Computed values

Crystal  Symmetry  System  Theory  Remark  Ionization potential [eV]
Rh2O3  R-3c  (0001) surface, 9.4 Å film  DFT-PBE  -  4.97
Br4Cd3F2(100) surface  I4/mmm, #139  16.2 Å film  PBE+D4  -  7.25
Al2As2GaP(11-20) surface  P3m1, #156  7.9 Å film  DFT-PBEsol  -  5.35
S3TeW2  Pmn2_1, #31  two-dimensional (2D) nanosheet, 1 layer  DFT (LDA)  doubtful  5.01
PbSnSSe  R3m  (11-20) surface, 4.3 Å film  DFT (LDA)  -  5.04
As6Ga5In(10-10) surface  P31m, #157  18.2 Å film  DFT-PBEsol  -  4.90
2H-Te2V  P6_3/mmc, #194  two-dimensional (2D) nanosheet, 4 layers  DFT-r2SCAN  -  4.97
LaTaO4  Cmc21  (010) surface, 22.5 Å film  DFT-PBE  -  6.10
GaAlNAs  P3m1  (11-20) surface, 5.4 Å film  LDA+SOC  -  5.28
InAlPAs  R3m  (11-20) surface, 8.2 Å film  HSE06@PBE  -  5.66
HfSSe  P3m1  sheet, 5 layers  DFT (LDA)  doubtful  5.67
CdPbSSe(11-20) surface  R3m, #160  8.3 Å film  DFT-PBE  -  5.28